First-principles data

At the LAK level, the (010) surface of GaAl2PAs2 [Imm2] (6.0 Å film) shows a CBM depth below vacuum of 4.73 eV. According to PBE, the (110) surface of zinc-blende GaN [#216] (9.7 Å thick film) has a CBM depth below vacuum of 4.30 eV. In experiments on GaN (P63mc), the electron affinity is 4.1 eV (n-type). At the LDA level, the (100) surface of lithium beryllium arsenide LiBeAs [#129] (11.3 Å thick film) shows a CBM depth below vacuum of 3.24 eV. According to HSE06+D3(BJ), the (110) surface of zinc-blende InSb [F-43m] (6.9 Å film) has a CBM depth below vacuum of 4.26 eV. In experiments on it, the electron affinity is 4.59 eV (single crystal, (110) face, photoelectric threshold minus gap). At the WC level, the (110) surface of NaSbO2 [#15] (9.2 Å thick film) shows a CBM depth below vacuum of 2.20 eV. According to r2SCAN, the (110) surface of chalcopyrite InAgSe2 [#122] (8.6 Å thick film) has a CBM depth below vacuum of 4.45 eV. According to r2SCAN, a free-standing 2D crystal of tantalum vanadium sulfide Ta2VS6 (remark: doubtful) has a CBM depth below vacuum of 5.86 eV. According to HSE06@PBE, the (100) surface of yttrium tantalum oxide YTaO4 [#4] (10.2 Å thick film) has a CBM depth below vacuum of 3.12 eV.